Experiment gives Ar (solid, Fm-3m) at ambient pressure an electron mass of 0.45 m_e (from Wannier series of methyl iodide impurity, impurity absorption spectra).
Q: What does LDA give for fcc argon in #225 (at 4 GPa)?
A: The effective mass of electrons is 0.45 m0.

Task: estimate the PBEsol result for chalcopyrite AIS in #122 (-1.5% uniaxial strain along [110]) (remark: doubtful: the gap is so narrow that the bands may be inverted).
Answer: effective mass of electrons 0.06 m0

Q: What does HSE06 give for La2ScAlO6 in #12?
A: The effective mass of electrons is 0.71 m0.

Task: estimate the r2SCAN result for ordered Mg0.2Cd0.4Zn0.4O in #1 (-2% biaxial strain in the (001) plane).
Answer: effective mass of electrons 0.18 m0

Task: estimate the PBEsol result for Ba2ZrPdO6 in #225 (remark: doubtful).
Answer: effective mass of electrons 0.38 m0

Task: estimate the HSE06+D3 result for C7H16F3NO3S in #2 (at 1 GPa).
Answer: effective mass of electrons 1.09 m0

Task: estimate the MS-B86bl result for GaB5N4P2 in #187 (remark: doubtful).
Answer: effective mass of electrons 0.41 m0

Q: What does LDA give for C10H24Cu2N4O8 in #2 (at 8 GPa) (remark: not the ground state; doubtful: the gap is so narrow that the bands may be inverted)?
A: The effective mass of electrons is 2.42 m0.

Task: estimate the mBJ result for KYHfTiO6 in #216 (at 4 GPa).
Answer: effective mass of electrons 0.64 m0

Q: What does LDA give for Mg2CdZnS4 in P3m1?
A: The effective mass of electrons is 0.19 m0.

Q: What does r2SCAN+D3(BJ) give for C10H6Tl2F4N4 in #12?
A: The effective mass of electrons is 2.20 m0.

Task: estimate the PBEsol result for ZnGa2S2TeSe in P1.
Answer: effective mass of electrons 0.16 m0

Task: estimate the r2SCAN+D3(BJ) result for C6H17PN2O5 in #2.
Answer: effective mass of electrons 0.83 m0

Q: What does r2SCAN give for PbMgZnSe3 in #156?
A: The effective mass of electrons is 0.63 m0.

Q: What does mBJ give for ScSiO in #166?
A: The effective mass of electrons is 1.05 m0.

Task: estimate the LDA result for MgLa2SiSe6 in #148.
Answer: effective mass of electrons 0.74 m0

Task: estimate the PBEsol result for Ag3InAl2Se6 in #82 (at 6 GPa).
Answer: effective mass of electrons 0.11 m0

Task: estimate the r2SCAN+SOC result for C4H7BrAtNS2 in Cc.
Answer: effective mass of electrons 3.47 m0

Q: What does r2SCAN give for strontium plumbate (SrPbO3) in #140?
A: The effective mass of electrons is 0.24 m0.

Task: estimate the r2SCAN result for ordered GaP0.4As0.2Sb0.4 in #119 (-1% biaxial strain in the (001) plane).
Answer: effective mass of electrons 0.07 m0

Q: What does r2SCAN+rVV10+SOC give for ordered Mg0.25Hg0.5Zn0.25Te in #115?
A: The effective mass of electrons is 0.06 m0.

Q: What does PBEsol give for ordered Ga0.5In0.5P0.625As0.375 in #25?
A: The effective mass of electrons is 0.04 m0.

Task: estimate the PBEsol+D3(BJ) result for AlGaS2Se in #36 (+0.8% biaxial strain in the (010) plane).
Answer: effective mass of electrons 0.41 m0

Experiment gives CdSe (P63mc) an electron mass of 0.13 m_e (mean value).
Q: What does PBEsol give for cadmium selenide (CdSe) in #160?
A: The effective mass of electrons is 0.05 m0.